r2SCAN gives a neutral vacant Ca site (Va_Ca) in Ca2NiAuN (P4/mmm, #123) (supercell of 30 atoms) an average DOS within approximately ±0.4 eV of the Fermi level of 0.452 states/eV per atom.

r2SCAN+rVV10 predicts that CoAsS (cobalt arsenic sulfide) (Pmn21, #31) has an average DOS within approximately ±0.4 eV of the Fermi level of 0.084 states/eV per atom.